DFT results

When GaNbO4 in I-4 is calculated with PBEsol+DMFT, the max. long-lived d moment (PM state) is 0.045 Bohr magnetons and the maximum equal-time d-shell moment is 1.389 Bohr magnetons.

When CaPdF6 in Fm-3m (+2% biaxial strain in the (111) plane) is calculated with PBEsol+DMFT, the max. long-lived d moment (PM state) is 0.010 Bohr magnetons and the maximum equal-time d-shell moment is 0.990 Bohr magnetons.

When InGeCrF6 in P3 is calculated with PBEsol+DMFT, the max. long-lived d moment (PM state) is 2.959 Bohr magnetons and the maximum equal-time d-shell moment is 3.041 Bohr magnetons.

We ran PBEsol+DMFT on TiSe (titanium monoselenide) in P-6m2 (in the unit cell of TiS) and found that its max. long-lived d moment (PM state) is 0.034 Bohr magnetons, its maximum equal-time d-shell moment is 1.609 Bohr magnetons and its quasiparticle mass enhancement is 1.210.

We ran PBEsol+DMFT on AgIn2NiBiSb in C2 and found that its max. long-lived d moment (PM state) is 0.060 Bohr magnetons, its maximum equal-time d-shell moment is 0.968 Bohr magnetons and its quasiparticle mass enhancement is 1.142.

When full-Heusler Co2MnGa (ε_[110] = +1.6%, uniaxial) is calculated with PBEsol+DMFT, the max. long-lived d moment (PM state) is 3.292 Bohr magnetons and the maximum equal-time d-shell moment is 3.504 Bohr magnetons.

We ran PBEsol+DMFT on Heusler MnCo2Si ((001)-plane biaxial strain: +1%, cell clamped out of plane) and found that its max. long-lived d moment (PM state) is 3.332 Bohr magnetons and its maximum equal-time d-shell moment is 3.527 Bohr magnetons.

When YNi2 in Fd-3m (on the lattice of CmNi2) is calculated with PBEsol+DMFT, the max. long-lived d moment (PM state) is 0.043 Bohr magnetons, the maximum equal-time d-shell moment is 1.020 Bohr magnetons and the quasiparticle mass enhancement is 1.231.